Computed values

Q: What does HSE06 on r²SCAN geometries give for an In atom (bonded to 5 O; 3.93 Å from the defect) at an O vacancy holding one H (charge -1; as H on metal; the missing O was bonded to 1 In and 2 Ga; nearest metals Ga at 1.5 Å, Zn at 1.6 Å, Zn at 2.3 Å, Ga at 2.5 Å and Ga at 3.0 Å) in glassy InGaZnO4 (remark: such values missed their lab check, which had only other elements; a learned potential made the glass; metals trap two of the electrons, and in HSE06 such forms are almost never as stable as charge +1)?
A: The ¹¹⁵In quadrupolar coupling constant C_Q is 220 MHz.